Simulation summary

With r²SCAN+rVV10, we obtain for Si3P4 (#227) an atomic volume of 17.0 Å³ per atom.
Calculations on Ba2H2AtCl (P4mm) with r²SCAN+rVV10 yield an atomic volume of 27.6 Å³ per atom.
Calculations on InMoHfN (#164) with MACE-MPA-0 (machine-learned potential) yield an atomic volume of 16.0 Å³ per atom.
Calculations on ZnRuK2C6N6 (#225) with DFT-PBEsol yield an atomic volume of 18.3 Å³ per atom.
Calculations on Ba3GeO5 (P-43m) with SevenNet-l3i5 (machine-learned potential) yield an atomic volume of 20.0 Å³ per atom.
With DFT-r2SCAN, we obtain for SnCu2MgTe3Se (#8) an atomic volume of 28.4 Å³ per atom.
With DFT-PBEsol, we obtain for MoHfN2 (#174) an atomic volume of 11.3 Å³ per atom.
Calculations on VNb2 (I4/mmm) with PET-OMat-S (machine-learned potential) yield an atomic volume of 16.7 Å³ per atom.
Calculations on AlIn2PSb2 (#8) with DFT-HSE06 yield an atomic volume of 29.6 Å³ per atom.
Calculations on SnCd2GeP4 (#82) (+3.6% biaxial strain in the (100) plane) with DFT-HSE06 yield an atomic volume of 24.8 Å³ per atom.
Calculations on Ga2AgAu2Lu (#164) with MACE-MPA-0 (machine-learned potential) yield an atomic volume of 18.8 Å³ per atom.
Calculations on Ni6CuNb (#65) with r²SCAN+rVV10 yield an atomic volume of 11.3 Å³ per atom.